First-principles data

formula; system; theory; remark; result
F-43m InSb containing 4.5×10²⁰ cm⁻³ of Cd_In defects (3.12% of In sites); periodic array of neutral dopants, at the undoped r2SCAN+rVV10 lattice, no spin-orbit coupling; LAK on r2SCAN geometries; not checked against measurements; Fermi energy below the valence band edge for jellium doping of the pure host to the same hole density 0.198 eV
P-4m2 GaAlAs2 with 3.4×10²⁰ Be atoms/cm³ occupying 3.12% of the Al positions; ordered alloy, periodic array of neutral dopants, at the undoped r2SCAN lattice, no spin-orbit coupling; LAK on r2SCAN geometries; not checked against measurements; "Fermi level penetration into the valence band (rigid bands of the pure host, same hole density) 0.120 eV; electronic density of states at EF from the undoped band structure, held rigid with the same number of valence band holes 4.6e+21 per eV per cm³"